Simulation summary

At the GGA-PBEsol level, trigonal WTaN (No. 156) shows a N(E) within ~0.4 eV of EF of 0.603 states/eV per atom.